The reaction Si-O + HBr → Si-Br + H-O of one molecule with one Si-O bond in glassy HfSiO₄ (breaking one 1.6 Å bond picked so that both TS and product lie low in energy, where the target Si has 4 bonds to O and the outgoing O has 2 to Si meeting at 130°) was studied in transition-state theory on r2SCAN+rVV10 (remark: not checked against measurements; a learned potential made the glass; other bonds change too; may be several orders of magnitude too high; the search is unsure in glasses with a metal; the highest of 2 saddles; the attacked bond doesn't fully break; a higher saddle may lie on the way; no tunnelling or back reaction), where its log10 of the rate per bond in s⁻¹ (in equilibrium with the gas at 1 bar, 25 °C) equals -3.6.

Within transition-state theory on r2SCAN+rVV10, the reaction Si-O + CH3OH → Si-OCH3 + H-O of one molecule with one Si-O bond in borophosphosilicate glass (Si₂₈B₆P₄O₇₅, B:P:Si = 3:2:14) (attack at Si in 4-fold O coordination, leaving O attached to 1 P and 1 Si with a bond angle of 123°, at one 1.66 Å bond selected for a low-energy TS) (remark: not checked against measurements; the glass is a bond-switching model; other bonds change too; may be several orders of magnitude too high; rough, as the saddle's unstable mode wasn't resolved; includes a lasting rearrangement of the glass; a higher saddle may lie on the way; no tunnelling or back reaction) is found to have a log10 of the rate per bond in s⁻¹ (in equilibrium with the gas at 1 bar, 25 °C) of 1.4.

The reaction Si-O + NH3 → Si-NH2 + H-O of one molecule with one Si-O bond in amorphous TiSi2O6 (at one 1.6 Å bond picked as typical, with the attacked Si bonded to 4 O, and the leaving O to 1 Si and 2 Ti at angles of 100° and 151° to the bond) was studied in transition-state theory on r2SCAN+rVV10 (remark: not checked against measurements; a learned potential made the glass; other bonds change too; may be several orders of magnitude too high; the search is unsure in glasses with a metal; the attacked bond doesn't fully break; includes a lasting rearrangement of the glass; no tunnelling or back reaction), where its log10 of the rate per bond in s⁻¹ (in equilibrium with the gas at 1 bar, 25 °C) equals -24.0.

Within transition-state theory on r2SCAN+rVV10, the reaction Ta-O + CH3OH → Ta-OCH3 + H-O of one molecule with one Ta-O bond in glassy Ta₂O₅ (one representative bond, d(Ta–O) = 2.11 Å, forming ∠Ta–O–Ta = 104° and 127°, attacked Ta bound to 6 O, leaving O to 3 Ta) (remark: not checked against measurements; a learned potential made the glass; other bonds change too; may be several orders of magnitude too high; the search is unsure in glasses with a metal; the attacked bond doesn't fully break; includes a lasting rearrangement of the glass; no tunnelling or back reaction) is found to have a log10 of the rate per bond in s⁻¹ (in equilibrium with the gas at 1 bar, 25 °C) of -31.7.

The reaction Se-Se + CH3OH → Se-OCH3 + H-Se of one molecule with one Se-Se bond in glassy GeSe₂ (representative site, Se–Se bond 2.34 Å, attacked Se bound to 1 Se and 1 Ge, leaving Se bound to 1 Se and 1 Ge at 98° to the bond) was studied in transition-state theory on r2SCAN+rVV10 (remark: not checked against measurements; a learned potential made the glass; other bonds change too; counted from a lower form of the glass; no tunnelling or back reaction), where its log10 of the rate per bond in s⁻¹ (in equilibrium with the gas at 1 bar, 400 °C) equals -8.5 and its log10 of the rate per bond in s⁻¹ (in equilibrium with the gas at 1 bar, 900 °C) equals -2.9.

Within transition-state theory on r2SCAN+rVV10, the reaction Si-H + HBr → Si-Br + H2 of one molecule with one Si-H bond in hydrogenated amorphous silicon (a-Si:H) containing 10% hydrogen (H₁₂Si₁₀₈ supercell) (one bond, 1.49 Å, low-TS site, attacked Si: H 1.49 Å, Si 2.37 Å, Si 2.42 Å, Si 2.48 Å, leaving H: 1 Si) (remark: not checked against measurements; a learned potential made the glass; other bonds change too; some cells of the glass have a lower form; the highest of 3 saddles; a higher saddle may lie on the way; the gap nearly closes, so one determinant may be unreliable; no tunnelling or back reaction) is found to have a log10 of the rate per bond in s⁻¹ (in equilibrium with the gas at 1 bar, 400 °C) of 4.4 and a log10 of the rate per bond in s⁻¹ (in equilibrium with the gas at 1 bar, 900 °C) of 5.9.

Within transition-state theory on r2SCAN+rVV10, the reaction Sn-O + H2O → Sn-OH + H-O of one molecule with one Sn-O bond in glassy SnO₂ (one representative bond, d(Sn–O) = 2.04 Å, forming ∠Sn–O–Sn = 109° and 133°, attacked Sn bound to 7 O, leaving O to 3 Sn) (remark: not checked against measurements; a learned potential made the glass; other bonds change too; may be several orders of magnitude too high; the search is unsure in glasses with a metal; rough, as the saddle's unstable mode wasn't resolved; no tunnelling or back reaction) is found to have a log10 of the rate per bond in s⁻¹ (in equilibrium with the gas at 1 bar, 25 °C) of -34.9.

The reaction Si-O + HF → Si-F + H-O of one molecule with one Si-O bond in glassy La₂Si₂O₇ (local environment of one typical 1.61 Å bond: 4 O around the attacked Si, 1 Si and 3 La around the departing O, with angles of 94°, 96° and 145° to the bond at the latter) was studied in transition-state theory on r2SCAN+rVV10 (remark: not checked against measurements; a learned potential made the glass; other bonds change too; the search is unsure in glasses with a metal; rough, as the saddle's unstable mode wasn't resolved; the attacked bond doesn't fully break; no tunnelling or back reaction), where its log10 of the rate per bond in s⁻¹ (in equilibrium with the gas at 1 bar, 400 °C) equals 0.5 and its log10 of the rate per bond in s⁻¹ (in equilibrium with the gas at 1 bar, 900 °C) equals 2.5.